Calculated properties

[MS-B86bl] Pd₆AgAl₂ (space group Fmmm): theoretical bandgap = 0.00 eV
[DFT (LDA)] KNaMnH₆ (space group I4̄m2): theoretical bandgap = 1.63 eV
[HSEsol] TaNb₂MoC₄ (space group Cm), +1.8% shear strain between [100] and [010]: density of states N(E) averaged over approximately EF ± 0.2 eV = 0.191 states/eV per atom, E_strain = 3.195 meV atom⁻¹, σ_shear = 5.253 GPa
[PBEsol+SOC] Y₂CoCrO₆ (space group R3̄): total magnetic moment per atom = 0.30 Bohr magnetons per atom
[hybrid DFT (HSE06)] zinc blende GaN, +1.6% uniaxial strain along [110], other dimensions held: mean nearest-neighbour distance = 1.953 Å, shortest N nearest-neighbour distance = 1.953 Å, maximum first-shell bond length around nitrogen = 1.963 Å
[vdW-DF3-opt1] WMn₂ (space group Fd3̄m): theoretical bandgap = 0.00 eV
[PET-OMAD-S+D3(BJ) (machine-learned potential)] BaSrCa₄P₂Sb₂ (space group I4mm): atomic volume = 33.4 Å³/atom
[DFT (r2SCAN)] Ba₅Bi₄ (space group Cmce), at 1 GPa: atomic volume = 42.1 Å³/atom
[SevenNet-l3i5 (machine-learned potential)] Hf₃GeO (space group Cmcm): VRH shear modulus G = 62.31 GPa, aggregate Young's modulus Y (VRH) = 164.7 GPa, Poisson's ratio (Hill) = 0.322, isotropic aggregate VP = 4.345 km s⁻¹, polycrystalline shear wave velocity = 2.227 km s⁻¹, Debye temperature from elastic constants = 291.8 K
[r2SCAN+rVV10] Sr₄Hg₅La (space group P4/mmm): formation energy = -0.59 eV per atom
[MS2] Hf₃Zr₂N₄ (space group C2/m), at 7.5 GPa: density of states N(E) averaged over approximately EF ± 0.2 eV = 0.347 states/eV per atom
[MS-B86bl] Pb₂VMo₂Se₁₀ (space group P3̄m1) (remark: doubtful: it includes the strain energy of another functional's geometry): formation energy = -0.11 eV per atom
[DFT (r2SCAN)] NiCo₂Al₃ (space group I4/mmm): polycrystalline shear wave velocity = 4.230 km s⁻¹, Debye temperature from elastic constants = 617.6 K
[DFT (r2SCAN)] MgPd₂ (space group Pnma): formation energy = -0.59 eV per atom
[SevenNet-l3i5 (machine-learned potential)] Sr₄HgPb₂ (space group R3̄m): single-crystal elastic constant C44 = 10.55 GPa, Poisson's ratio (Hill) = 0.315, isotropic aggregate VP = 2.618 km s⁻¹, polycrystalline shear wave velocity = 1.360 km s⁻¹, Debye temperature from elastic constants = 133.9 K
[TASK] CaAg₂S₂ (space group P3̄m1): harmonic average of the effective mass of holes over crystal directions = 0.586 mₑ, median energy of optical transitions = 6.743 eV